formula  symmetry  case  method  result  experiment
lonsdaleite-type Sn  -  -1.5% isotropic strain within the (0001) plane  r²SCAN  length of lattice vector a 4.560 Å; cell length c 7.676 Å; calculated density 5.703 g cm⁻³; average nearest-neighbor distance ⟨d_NN⟩ 2.813 Å; shortest bond length from Sn to its first coordination sphere 2.813 Å; longest Sn–neighbour distance in the first coordination sphere 2.847 Å  unstrained Sn (A5, I41/amd): density = 7.3 g/cm³ (298 K)
anatase HfO2  -  at a pressure of 12 GPa  r²SCAN  length of lattice vector a 3.932 Å; cell length c 10.15 Å; calculated density 8.909 g cm⁻³; average nearest-neighbor distance ⟨d_NN⟩ 2.017 Å; shortest bond length from Hf to its first coordination sphere 2.017 Å; longest Hf–neighbour distance in the first coordination sphere 2.088 Å  HfO2 (tetragonal, P42/nmc) at ambient pressure: density = 10.1 g/cm³
HfSnO4  I-4m2  +0.8% isotropic strain within the (110) plane  r²SCAN  length of lattice vector a 3.956 Å; cell length c 10.67 Å; calculated density 7.186 g cm⁻³; average nearest-neighbor distance ⟨d_NN⟩ 2.050 Å; shortest bond length from Hf to its first coordination sphere 2.053 Å; longest Hf–neighbour distance in the first coordination sphere 2.139 Å  -
LiCuGa2Se2S2  C2  -2.4% isotropic strain within the (010) plane  HSE06  length of lattice vector a 7.652 Å; unit cell dimension b 11.04 Å; cell length c 5.397 Å; calculated density 4.375 g cm⁻³; average nearest-neighbor distance ⟨d_NN⟩ 2.334 Å; shortest bond length from Ga to its first coordination sphere 2.300 Å  -